DFT results

ordered Cd0.5Zn0.5S (P3m1) by PBE → computed electronic band gap 1.42 eV
NaCuSe (P4/nmm) by r2SCAN0 → computed electronic band gap 2.20 eV
ordered CdSn0.5Si0.5O3 (R3), using the Mg2SnSiO6 cell parameters by r2SCAN+D3(BJ) → computed electronic band gap 3.27 eV
MgB2C2 (P-3m1) by PBE → computed electronic band gap 1.99 eV